Computed values

Task: estimate the DFT (r2SCAN) result for a (110)-oriented film of Pt1 Ti1 (ca. 8 Å thick, outermost platinum exchanged for palladium).
Answer: electron work function 4.2 eV